Calculated properties

| Compound | Case | Method | Remark | Result |
|---|---|---|---|---|
| polar orthorhombic (Pca21) HfO2 with Ba on 6.25% of the cation sites and compensating vacancies on 3.12% of the O sites | (111) film at -2% biaxial strain, one quasi-random Hf30Ba2O62 cell | r2SCAN+rVV10 | - | cell volume divided by the number of cation sites 32.96 Å³; average polar anion displacement relative to the fluorite structure 0.310 Å; (σxx + σyy)/2 with z along the plane normal, tensile positive -8.2 GPa |
| (Li, Zr)-codoped GaN in the rocksalt structure (12.5% and 25% of cation sites, respectively) | stress-free, one quasi-random Ga30Zr12Li6N48 cell | r2SCAN+rVV10 | - | cell volume divided by the number of cation sites 21.35 Å³ |
| polar orthorhombic (Pca21) Hf0.5Zr0.5O2 with Be on 3.12% of the cation sites and compensating vacancies on 1.56% of the O sites | (111) film at 0% biaxial strain, one quasi-random Zr16Hf15BeO63 cell, uniform polarization reversal with the polar and spacer layers swapping roles | r2SCAN+rVV10 | - | transition-state cell volume normalised by the number of cation sites 33.52 Å³; calculated bandgap (at the transition state) 4.49 eV |
| magnesium-doped HfO₂ in the polar Pca2_1 phase, Mg on 6.25% of cation sites with compensating V_O on 3.12% of O sites | (001) film at -2% biaxial strain, one quasi-random Hf30Mg2O62 cell, lowest unconstrained path found for polarization reversal in 32 formula units | r2SCAN+rVV10 | - | transition-state cell volume normalised by the number of cation sites 32.09 Å³; calculated bandgap (at the transition state) 4.75 eV |
| Ca-Ti co-doped wurtzite AlN with 8.33% Ca and 8.33% Ti on the cation sites | (0001) film at 0% biaxial strain, one quasi-random Al40Ca4Ti4N48 cell, lowest unconstrained path found for polarization reversal in 48 formula units | r2SCAN+rVV10 | - | transition-state cell volume normalised by the number of cation sites 22.28 Å³; saddle-point c/a ratio 1.600; calculated bandgap (at the transition state) 1.99 eV |
| antipolar Pbca Hf₀.₅Zr₀.₅O₂ with a cation-site Sr fraction of 3.12% and O-site vacancy fractions of 1.56% compensating plus 1.56% uncompensated | stress-free, one quasi-random Zr16Hf15SrO62 cell | r2SCAN+rVV10 | - | cell volume divided by the number of cation sites 33.57 Å³ |
| polar orthorhombic ZrO₂ (space group Pca2_1) with 6.25% of the cations replaced by Sc and 6.25% by V | stress-free, one quasi-random Zr28Sc2V2O64 cell, uniform polarization reversal through the tetragonal structure | r2SCAN+rVV10 | - | transition-state cell volume normalised by the number of cation sites 33.88 Å³; calculated bandgap (at the transition state) 2.50 eV |
| polar orthorhombic (Pca21) HfO2 with Sc on 6.25% of the cation sites and compensating vacancies on 1.56% of the O sites | clamped to the polar phase's (001) plane at +3% biaxial strain, in its own lowest orientation, one quasi-random Hf30Sc2O63 cell | r2SCAN+rVV10 | - | cell volume divided by the number of cation sites 34.29 Å³; (σxx + σyy)/2 with z along the plane normal, tensile positive 8.9 GPa |
| Hf₀.₅Zr₀.₅O₂, tetragonal, S.G. P42/nmc, cation sites 6.25% La and 3.12% W | stress-free, one quasi-random Zr15Hf14La2WO64 cell | r2SCAN+rVV10 | - | cell volume divided by the number of cation sites 34.06 Å³ |
| antipolar orthorhombic (Pbca) HfO2 with Sc on 6.25% of the cation sites and Mo on 3.12% of the cation sites | stress-free, one quasi-random Hf29Sc2MoO64 cell | r2SCAN+rVV10 | - | cell volume divided by the number of cation sites 32.73 Å³ |
| polar orthorhombic HfO₂ (space group Pca2_1) with 9.38% of the cations replaced by Y and 9.38% by V | stress-free, one quasi-random Hf26Y3V3O64 cell, lowest unconstrained path found for polarization reversal in 32 formula units | r2SCAN+rVV10 | - | transition-state cell volume normalised by the number of cation sites 33.88 Å³; calculated bandgap (at the transition state) 2.34 eV |
| halite-type AlN with iron replacing 8.33% of the host cations | stress-free, one quasi-random Al44Fe4N48 cell | r2SCAN+rVV10 | an electronic state is unsure | cell volume divided by the number of cation sites 16.68 Å³; net spin magnetization per simulation cell (FM initial moments) 16 μB |
| Hf₀.₅Zr₀.₅O₂, tetragonal, S.G. P42/nmc, cation sites 9.38% Al and 9.38% V | stress-free, one quasi-random Hf13Zr13Al3V3O64 cell | r2SCAN+rVV10 | the tetragonal cell is distorted, and is tetragonal only on average | cell volume divided by the number of cation sites 33.11 Å³ |
| rock salt GaN with Li on 4.17% of the cation sites and Hf on 8.33% of the cation sites | stress-free, one quasi-random Ga42Hf4Li2N48 cell | r2SCAN+rVV10 | - | cell volume divided by the number of cation sites 19.23 Å³ |
| polar orthorhombic ZrO₂ (space group Pca2_1) with 6.25% of the cations replaced by Ca and 12.5% by Ta | stress-free, one quasi-random Zr26Ta4Ca2O64 cell, uniform polarization reversal with oxygen crossing the cation planes, through Pbcm | r2SCAN+rVV10 | - | transition-state cell volume normalised by the number of cation sites 33.16 Å³; calculated bandgap (at the transition state) 3.75 eV |
| polar Pca2₁ orthorhombic Hf₀.₅Zr₀.₅O₂ | (101) film at -1% biaxial strain, one quasi-random Hf16Zr16O64 cell, uniform polarization reversal with the polar and spacer layers swapping roles | r2SCAN+rVV10 | - | transition-state cell volume normalised by the number of cation sites 34.78 Å³; calculated bandgap (at the transition state) 4.88 eV |